Computed values

Task: estimate the DFT (PBEsol) result for ZrTiO4 in C2/m (+1.6% uniaxial strain along [010]).
Answer: longest distance from O to its first shell of neighbours 2.202 Å and mean transverse strain -0.401 %

Q: What does DFT (PBEsol) give for LaLuO8Ta2 in C2 (-2.4% biaxial strain in the (100) plane)?
A: The longest distance from O to its first shell of neighbours is 1.959 Å and the strain normal to the (100) plane is 1.927 %.

Task: estimate the DFT (PBE) result for Hf2NbO8Zr in Pmm2 (+2% biaxial strain in the (001) plane).
Answer: longest distance from O to its first shell of neighbours 2.094 Å and strain normal to the (001) plane -0.809 %

Q: What does DFT (PBE) give for GeO8Si2Sn in C2 (+1.5% biaxial strain in the (001) plane)?
A: The longest distance from O to its first shell of neighbours is 1.758 Å and the strain normal to the (001) plane is -0.475 %.

Q: What does DFT (PBEsol) give for K5AuO2I2 in Pbam?
A: The longest distance from O to its first shell of neighbours is 2.019 Å.

Q: What does DFT (r2SCAN) give for SnSiO4 in P21/c (-1.2% biaxial strain in the (001) plane)?
A: The longest distance from O to its first shell of neighbours is 2.077 Å and the strain normal to the (001) plane is 0.789 %.

Task: estimate the DFT (PBEsol) result for monoclinic WO3 in P21/c (-2% biaxial strain in the (001) plane).
Answer: longest distance from O to its first shell of neighbours 1.993 Å and strain normal to the (001) plane 0.821 %

Task: estimate the DFT (PBEsol) result for Ta2O5 in Pbam.
Answer: longest distance from O to its first shell of neighbours 2.040 Å

Task: estimate the DFT (PBE) result for ramsdellite manganese dioxide in Pnma (-3% biaxial strain in the (001) plane).
Answer: longest distance from O to its first shell of neighbours 1.924 Å and strain normal to the (001) plane 4.066 %

Q: What does DFT (PBEsol) give for sillimanite (Al2SiO5) in Pnma (+3% biaxial strain in the (100) plane)?
A: The longest distance from O to its first shell of neighbours is 1.943 Å and the strain normal to the (100) plane is -3.080 %.

Q: What does DFT (PBEsol) give for Ge3O8Si in P2/m (+0.8% biaxial strain in the (010) plane)?
A: The longest distance from O to its first shell of neighbours is 1.947 Å and the strain normal to the (010) plane is -0.471 %.

Q: What does DFT (PBE) give for Cr3MoO8 in Cmmm (at 6 GPa)?
A: The longest distance from O to its first shell of neighbours is 1.965 Å and the change in volume is -2.607 %.

Q: What does DFT (PBEsol) give for HfO6Sr2Ti in Amm2 (-2.4% biaxial strain in the (001) plane)?
A: The longest distance from O to its first shell of neighbours is 2.045 Å and the strain normal to the (001) plane is 1.973 %.

Q: What does DFT (PBE) give for Bi4Ti3O12 (bismuth titanate) in C2/m (at 8 GPa)?
A: The longest distance from O to its first shell of neighbours is 2.801 Å and the change in volume is -8.032 %.

Q: What does DFT (PBE) give for CdMg3O8Zn4 in Pm (at 3 GPa)?
A: The longest distance from O to its first shell of neighbours is 2.242 Å and the change in volume is -2.388 %.

Q: What does DFT (r2SCAN) give for CdMg2O6Zn3 in Pmmm (+1.6% biaxial strain in the (001) plane)?
A: The longest distance from O to its first shell of neighbours is 2.304 Å and the strain normal to the (001) plane is -1.110 %.

Task: estimate the DFT (PBEsol) result for HfMoO5 in C2 (at 2 GPa).
Answer: longest distance from O to its first shell of neighbours 2.171 Å and change in volume -1.788 %

Q: What does DFT (PBEsol) give for Ca2RuO4 (dicalcium ruthenate) in Cmce (+0.75% uniaxial strain along [010])?
A: The longest distance from O to its first shell of neighbours is 2.249 Å and the mean transverse strain is -0.269 %.

Task: estimate the DFT (PBEsol) result for HfO8Ta3 in Pmmm (-3% uniaxial strain along [010]).
Answer: longest distance from O to its first shell of neighbours 2.092 Å and mean transverse strain 0.839 %

Task: estimate the DFT (PBEsol) result for MoO9W2 in Cmmm.
Answer: longest distance from O to its first shell of neighbours 1.908 Å

Q: What does DFT (LDA) give for Hf3O8Zr in C2/m (-3% biaxial strain in the (001) plane)?
A: The longest distance from O to its first shell of neighbours is 2.071 Å and the strain normal to the (001) plane is 3.805 %.

Q: What does DFT (PBE) give for O4TiW in Cmmm (+1.2% uniaxial strain along [100])?
A: The longest distance from O to its first shell of neighbours is 2.032 Å and the mean transverse strain is -0.234 %.

Task: estimate the DFT (PBE) result for O6PbSrZr2 in Pmm2 (-0.8% biaxial strain in the (010) plane).
Answer: longest distance from O to its first shell of neighbours 2.146 Å and strain normal to the (010) plane 0.533 %

Task: estimate the DFT (PBEsol) result for MgO2Zn in Pmn21 (+1% biaxial strain in the (001) plane).
Answer: longest distance from O to its first shell of neighbours 2.035 Å and strain normal to the (001) plane -1.498 %